Calculated properties

Task: estimate the HSE06 (relaxed in HSE06) result for hydrogen interstitial (H_i) in amorphous Ga$_{2}$O$_{3}$ (Fermi level at the conduction band edge, relative to ½H$_{2}$) (remark: a learned potential made the glass; the activation energy is too high, to judge by measurements).
Answer: std. dev. over samples of the combined lowest formation energy and long-range migration barrier, charge +1 0.13 eV

Q: What does HSE06-D3(BJ)//r2SCAN+rVV10 give for the etch step *TiCl3 + HCl(g) → *TiCl3-Cl + H (on 1 Cl) (HCl splitting its H-Cl bond; once the site has reacted with 3 HCl) on pristine (001) facet of anatase TiO$_{2}$ (periodic surface cell, 1.28 nm² in area) (remark: not checked against measurements; other bonds change too; the product isn't quite the equation's; the surface is metastable, as it has a lower form)?
A: The energy of the product relative to the separated reactants is -0.76 eV.

Q: What does hybrid DFT (HSE06) give for interstitial Nb inside the layer in free-standing monolayer 2H-WS2 (remark: the same atoms are lower as another defect; such sites, shapes and spins missed their lab check)?
A: The net spin polarization N_↑ − N_↓ in the +1 charge state is 2 μ_B, the d$_{NN}$(Nb–S), q = +1 is 2.31 Å, the Bader charge on Nb (q = +1) is 1.47 e, the net spin polarization N_↑ − N_↓ in the 0 charge state is 1 μ_B, the d$_{NN}$(Nb–S), q = 0 is 2.32 Å and the Bader charge on Nb (q = 0) is 1.39 e.

Task: estimate the r2SCAN-D4/SMD//B3LYP-D4 result for the aqueous cleavage of the Sn-O bond of Sn(CH3)2(OH)-OSn(OH)2CH3 (a cluster model of a tin-oxo resist) by H3PO4 (3 further explicit waters, etchant at 1 mol/L, a path on which the metal first binds the new group) (remark: this method missed its lab check; the change with temperature is unreliable; rough, as its top isn't a saddle; the metal has fewer neighbors than in many solids, so may react far more easily than its film; the metal may hold too few waters; ωB97M-V's barriers on metals are below measured ones; forms with a further bridge, which can be much lower, were left out).
Answer: base-10 logarithm of the per-bond Eyring rate in s⁻¹ at 80 °C and an etchant concentration of 1 mol L⁻¹ 8.7 and base-10 logarithm of the per-bond Eyring rate in s⁻¹ at 160 °C and an etchant concentration of 1 mol L⁻¹ 9.4

Q: What does hybrid DFT (HSE06) give for the C-C pair (C$_{\mathrm{O}}$–C$_{\mathrm{O}}$) in hafnium zirconate (Pc) (polar orthorhombic phase, Hf and Zr in alternate (001) planes, charge +1, spin 1/2, on the O site with 2 Hf and 2 Zr at a mean 2.19 Å and the O site with 2 Hf and 2 Zr at a mean 2.19 Å, about C1 symmetry, nucleus: Zr with 5 O at 2.04 to 2.25 Å and 2 C at 2.24 to 2.27 Å, 2.24 Å from the atom with the most spin) (remark: hardly checked against measurements for such a metal; this charge is never the stable one; much of the isotropic part may be the PAW potential's error; the isotropic part is numerically unsure by about 3 MHz; the orbital term is left out, and may be large; the isotropic part lacks core polarization)?
A: The isotropic ⁹¹Zr HFCC is 31.2 MHz.

Q: What does LAK on r2SCAN geometries give for Hf_Ge-doped rutile-type GeO$_{2}$ (P42/mnm) at 4.17% Ge-site occupancy (1.5×10^21 cm^-3) (periodic charge-neutral doping, pristine r2SCAN lattice constants, SOC not included) (remark: not checked against measurements)?
A: The shift of the valence band maximum on doping, referenced to the host atomic cores is -0.012 eV, the fraction of spectral weight preserved at the valence band edge is 99 %, the Hf character of the VBM is 0.1 %, the shift of the conduction band minimum on doping, referenced to the host atomic cores is 0.210 eV, the Bloch spectral weight of the CB edge is 94 % and the fraction of the conduction band edge state on hafnium is 0.6 %.

Q: What does DFT (r2SCAN) give for a Ge-on-Se substitution (Ge$_{\mathrm{Se}}$) in MgSe$_{8}$Zn$_{7}$ (F-43m) (ordered alloy, 16e site, 4 Zn neighbours at a mean 2.47 Å) (remark: this charge state isn't settled)?
A: The minimum Ge–Zn interatomic distance in charge state +2 is 2.40 Å, the off-center displacement of Ge (charge state +2) is 1.09 Å, the minimum Ge–Zn interatomic distance in charge state +1 is 2.39 Å and the off-center displacement of Ge (charge state +1) is 0.45 Å.

Task: estimate the DD-r2SCAN result for the Cd-vacancy pair (Cd$_{\mathrm{Ga}}$–V$_{\mathrm{P}}$) in zinc-blende gallium monophosphide (most favourable atomic arrangement for each defect charge) (remark: not checked against measurements).
Answer: acceptor ionization energy (0/-) 1.51 eV, pressure coefficient of the energy separation from the VBM up to the (0/-1) level -16 meV/GPa and shift per unit pressure of the (0/-1) trap depth measured from the conduction band edge, E$_{C}$ − E$_{T}$ -2 meV/GPa

Q: What does r2SCAN on HSE06 geometries give for Bi on Al's site in α-Al2O3 (charge +1, spin 1/2, about C3 symmetry, nucleus: O with 3 Al at 1.84 to 1.98 Å and 1 Bi at 2.08 Å, 2.08 Å from the atom with the most spin, mean of 3 alike) (remark: in a test radical the isotropic part was over 25% off the all-electron value)?
A: The Fermi contact hyperfine coupling a$_{iso}$ of ¹⁷O is -75.5 MHz and the anisotropic ¹⁷O hyperfine coupling constant b (A∥ = a + 2b) is -31.3 MHz.

Task: estimate the r2SCAN + Kubo-Greenwood on PBEsol geometries result for a random distribution of Rh on the Co sublattice of cobalt disilicide (Fm-3m) (mean over directions with stationary atoms, defect-to-lattice-site ratio 2.9:100, or 9% of the cobalt positions) (remark: the extrapolation to zero broadening is over 20% unsure).
Answer: electrical resistivity in the T → 0 limit 9.2 uOhm cm and residual electrical resistivity normalized by defect concentration 3.2 μΩ cm per % of sites

Q: What does rev-vdW-DF2//r2SCAN+rVV10 give for the reaction O-H* + O-SnMe3* → (O)2SnMe2* + CH4 (later ligand exchange; following O-H* + SnMe4 → O-SnMe3* + CH4; the grafted Sn is bonded to one O of the surface) on hydroxylated rutile SnO$_{2}$(110) (4.7 terminal OH nm⁻², 4.7 bridging OH nm⁻²) (slab model with a 1.29 nm² lateral cell) (remark: r2SCAN+rVV10 missed its lab check on barriers; sensitive to the slab's thickness)?
A: The barrier height is 1.13 eV and the barrier for the back reaction of the adsorbed products is 1.46 eV.

Q: What does HISS give for C_O-H complex near the a-SiO$_{2}$/a-InGaZnO$_{4}$ interface (2.5 Å into the a-InGaZnO$_{4}$ from interface 2) (remark: one site in one model; a metastable level in HSE06; the glass itself may hold the carrier; includes a wider rearrangement of the stack; an unsure charge correction; the same calculation in HSE06 missed its lab check)?
A: The +3/+2 trap level above the valence band edge of amorphous InGaZnO$_{4}$ is 3.24 eV.

Task: estimate the rev-vdW-DF2//r2SCAN+rVV10 result for the reaction O-Mg(C5H5)* + H2O → O-Mg(OH)* + CpH (co-reactant's ligand exchange; following O-H* + MgCp2 → O-Mg(C5H5)* + CpH; the grafted Mg is bonded to two O and one OH of the surface) on hydroxylated monoclinic HfO$_{2}$(-111), with 2.3 terminal OH and 2.3 bridging OH per nm² (simulation box cross-sectional area: 1.31 nm2) (remark: not checked against measurements).
Answer: adsorption energy prior to reaction (negative values indicate binding) -1.28 eV, reaction energy from separated reactants to separated products -0.19 eV, final-state energy with the by-product desorbed, referenced to the isolated reactants (best site found) -0.40 eV, ΔE$_{rxn}$ from separated reactants to products still adsorbed on the surface -1.10 eV and desorption energy E$_{des}$ of the gaseous product 0.91 eV

Task: estimate the r2SCAN+rVV10 result for the etch step CH2F2(g) → CH2F (on 1 Ni and 1 O) + F (on 1 Ni) (CH2F2 breaking its C-F bond) on clean NiO(100) (periodic surface cell, 1.38 nm² in area) (remark: not checked against measurements; no Hubbard U).
Answer: pre-reaction adsorption energy, negative for a bound state -0.51 eV and energy of the product relative to the separated reactants -0.40 eV

Task: estimate the RPBE//rev-vdW-DF2 result for the reaction AlH2(iPr-amd)* → AlH(iPr-amd)* + H* on Al-terminated NiAl(100) (iPr-amd: N,N'-diisopropylacetamidinate) (remark: this method puts whole depositions too far uphill).
Answer: ΔE of reaction with adsorbates at infinite separation -0.25 eV

Task: estimate the hybrid DFT (HSE06) result for the N-H pair (N$_{\mathrm{O}}$–H$_{\mathrm{i}}$) in indium gallium zinc oxide (P2/m) (ordered-cation cell, O site, neighbours 2 Ga + 2 Zn, d$_{avg}$ = 2.03 Å, M = 1 μB (q = +1), M = 0 μB (q = 0), metastable at q = +1) (remark: one charge is never the lowest (negative U); the pair isn't bound at some charges).
Answer: transition level ε(+/0) measured from the VBM 0.21 eV and donor ionization energy (+/0) 2.81 eV

Task: estimate the HSE06 ΔSCF result for an N atom (bonded to 3 Si at 1.70 to 1.92 Å; 2.7 Å from the defect's centre; 1.0 Å into the amorphous Si3N4 from the interface) at an O vacancy (charge -1; spin moment 1 μB; 0.4 Å into the amorphous SiO2 from the interface) in a stack of SiO$_{2}$/Si$_{3}$N$_{4}$ (remark: atoms' shifts narrowly missed their lab check; one small model of the interface; the mean of any spin-split line; the carrier is trapped on other atoms nearby).
Answer: ΔE$_{B}$(N 1s) referenced to the average line position inside the a-Si$_{3}$N$_{4}$ layer without the defect -0.90 eV

Task: estimate the LAK on r2SCAN geometries result for an O atom (neighbours Ga at 1.90 Å (which has 4 O), Zn at 1.95 Å (5 O), Zn at 1.96 Å (4 O); 2.51 Å from the defect) at interstitial H (charge -1; as H on metal; nearest metals Zn at 1.6 Å, Ga at 1.8 Å, Zn at 2.4 Å, Ga at 3.0 Å and Zn at 3.1 Å) in amorphous Ga-Zn oxide (Ga:Zn = 1:1) (remark: such values missed their lab check; a learned potential made the glass; usually not the lowest form at this charge).
Answer: ¹⁷O NMR quadrupolar coupling parameter C_Q 4.10 MHz and EFG tensor asymmetry 0.22

Task: estimate the r2SCAN+rVV10 result for a Fe monomer at a close-packed step on Rh(100) (remark: this method missed its lab check on metal adatoms; the program warned about an electronic state; the slab's magnetism may be an artefact).
Answer: adatom binding energy at the foot of the step, relative to the free atom (negative if bound) -5.311 eV

Q: What does r2SCAN+rVV10 give for the reaction Mg-O + HCl → Mg-Cl + H-O of one molecule with one Mg-O bond in MgSiO$_{3}$ (amorphous) (one 3.71 Å bond, chosen for its low-lying saddle point, between the attacked Mg (bonded to 5 O) and the leaving O (bonded to 2 Si and 1 Mg, at 66°, 116° and 143° to the bond)) (remark: this method missed its lab check on reaction energies; a learned potential made the glass; other bonds change too; the search is unsure in glasses with a metal; the molecule falls apart with no barrier; the attacked bond doesn't fully break; counted from a lower form of the glass)?
A: The ΔE$_{r}$ with respect to the isolated gas molecule and the empty glass host (exothermic if < 0) is -0.85 eV.

Task: estimate the G0W0@ωB97X-D3(BJ)//ωB97X-D3(BJ) result for gaseous MoCl3(OMe) (name: trichloro(methoxo)molybdenum) (remark: not checked against measurements).
Answer: ionization energy of occupied level 13, counted from the highest, degenerate levels grouped 13.6 eV, ionization energy of occupied level 14, counted from the highest, degenerate levels grouped 13.6 eV, ionization energy of occupied level 15, counted from the highest, degenerate levels grouped 13.6 eV, ionization energy of occupied level 16, counted from the highest, degenerate levels grouped 16.4 eV, ionization energy of occupied level 17, counted from the highest, degenerate levels grouped 16.5 eV and ionization energy of occupied level 18, counted from the highest, degenerate levels grouped 16.9 eV

Task: estimate the PBE0-D3(BJ)/SMD//B3LYP-D4 result for Si–Si bond rupture in aqueous medium with F⁻ as the etching species (silicon represented by the cluster SiH$_{2}$(SiH$_{3}$)–SiH$_{3}$) (without additional explicit water molecules, etchant 1 mol L⁻¹, associative route) (remark: this method missed its lab check; the change with temperature is unreliable; rough, as its top isn't a saddle; with so few waters the barrier may be far off).
Answer: base-10 logarithm of the per-bond Eyring rate in s⁻¹ at 80 °C and an etchant concentration of 1 mol L⁻¹ 3.7

Task: estimate the hybrid DFT (HSE06) result for interstitial H (H$_{\mathrm{i}}$) in cubic calcium difluoride (N↑ − N↓ equivalent to 0 μB at q = +1 and 1 μB at q = 0) (remark: one charge is never the lowest (negative U); such energies were too low in their lab check).
Answer: vertical defect-to-conduction-band transition energy, initial charge 0 9.12 eV and vertical emission energy for recombination of a valence band hole with the defect in charge state 0 0.33 eV

Task: estimate the HSE06 on r2SCAN geometries result for a Ga atom (bonded to 4 O; 3.20 Å from the defect) (the lower in coupling of 2 such) at an O vacancy holding one H (charge +1; as H on metal; the missing O was bonded to 3 Ga; nearest metals Ga at 1.8 Å, Ga at 1.8 Å, Ga at 3.3 Å, Ga at 3.4 Å and Ga at 3.4 Å) in amorphous oxide with a metal composition of In:Ga:Zn = 1:3:2 (remark: such values missed their lab check; a learned potential made the glass).
Answer: quadrupole interaction constant C_Q of the ⁷¹Ga nucleus -19.6 MHz

Q: What does RPBE//rev-vdW-DF2 give for the loss of one ligand from Al(CH$_{3}$CH(CH$_{2}$)CH$_{3}$)3* to form Al(CH$_{3}$CH(CH$_{2}$)CH$_{3}$)2* and CH$_{3}$CH(CH$_{2}$)CH$_{3}$* on aluminum/ruthenium-terminated RuAl(110)?
A: The activation barrier relative to the adsorbed reactant is 0.10 eV and the transition-state energy relative to the gas-phase reactant is -0.04 eV.

Q: What does rev-vdW-DF2 give for a 3-atom Fe cluster on monolayer 1T-HfS2 (lowest form found, unreacted with the surface) (remark: the same calculation in r2SCAN+rVV10 missed its lab check; a much lower form may have been missed; rests on an intact structure that is metastable against reacting with the surface; the heaped form may be barely stable, or a saddle)?
A: The binding energy of one atom to the rest of the adsorbed cluster, relative to an isolated adatom (positive if bound) is 0.04 eV.

Q: What does harmonic transition-state theory on rev-vdW-DF2 give for the reaction CH2CCHC* → CH2C* + CHC* on Al-terminated Ni2Al3(10-11) (remark: this method missed its lab check on barriers)?
A: The log10 of the forward rate constant in s⁻¹ at 200 °C is -3.7, the log10 of the forward rate constant in s⁻¹ at 300 °C is -0.7, the log10 of the forward rate constant in s⁻¹ at 400 °C is 1.4 and the log10 of the reverse reaction rate per site in s⁻¹ at unit coverages and 300 °C is 0.0.

Q: What does hybrid DFT (HSE06) give for the C-K pair (C$_{\mathrm{O}}$–K$_{\mathrm{i}}$) in α-quartz silicon(IV) oxide (N↑ − N↓ equivalent to 0 μB at q = +3 and 1 μB at q = +2) (remark: it has rearranged away from the named sites; the same atoms are lower as another defect; the pair isn't bound at some charges; an unsure charge correction; such values missed their lab check)?
A: The relaxation energy in charge state +3, from the equilibrium geometry of charge state +2 is 2.00 eV and the relaxation energy in charge state +2, from the equilibrium geometry of charge state +3 is 2.25 eV.

Q: What does r2SCAN on r2SCAN+rVV10 geometries give for 2H-MoTe$_{2}$ (space group P63/mmc) with Sb replacing 1% of the Te atoms (2.6×10²⁰ cm⁻³) (layered crystal in bulk form, neutral dopant superlattice, r2SCAN+rVV10 cell parameters of the undoped host, SOC excluded) (remark: the same calculation in HSE06 missed its lab check; the mass is rough, as the band is strongly mixed; the sampled k-points may miss some valleys)?
A: The hole Drude effective mass is 1.34 m0 and the unscreened plasma frequency is 0.517 eV.

Q: What does optB88-vdW//rev-vdW-DF2 give for the reaction Ta(CH3O)5(NH2)* → Ta(CH3OH)(CH3O)4(NH)* on N-terminated ε-TaN(10-11) (remark: the same calculation in rev-vdW-DF2 missed its lab check; the barrier may be far too high, as the path may not begin at the reactant's lowest pose; only an estimate, as no saddle converged)?
A: The activation barrier relative to the adsorbed reactant is 0.85 eV.

Task: estimate the DFT (r2SCAN) result for a Ga atom (bonded to 5 O and 1 H; to 5 O without the defect; 1.72 Å from the defect) at interstitial H (charge -1; as H on metal; nearest metals Zn at 1.7 Å, Ga at 1.7 Å, Zn at 2.7 Å, Zn at 3.0 Å and Zn at 3.1 Å) in amorphous gallium zinc oxide with an atomic Ga:Zn ratio of 1:2 (remark: not checked against measurements; a learned potential made the glass; usually not the lowest form at this charge; without the cell's charged background, about 0.2 eV higher per unit of positive charge; with the core hole its sign may differ).
Answer: initial-state gallium 1s core-electron binding energy minus its mean value in the film without defects -0.03 eV and change in the atom's initial-state Ga 1s binding energy on introducing the defect 0.14 eV

Task: estimate the LC-ωPBE-D3(BJ)/SMD//B3LYP-D4 result for aqueous germanium–hydrogen bond oxidation in the Ge(SiH$_{3}$)(OH)$_{2}$–H cluster model of SiGe with H$_{2}$O$_{2}$ as the oxidant (explicit solvation by 3 extra waters, 1 molar etchant, oxidation in more than one elementary step) (remark: this method missed its lab check; in ωB97M-V/SMD it lies below a neighboring minimum, so is no barrier from that side).
Answer: Gibbs free energy of the first transition state (Ge-O bond formation and 2 H transfers) relative to the separated reactants at 25 °C 85.9 kJ mol⁻¹